First-principles data

1. cubic SnCoNi₂ in No. 216: MS1 calculated bandgap energy 0.0 eV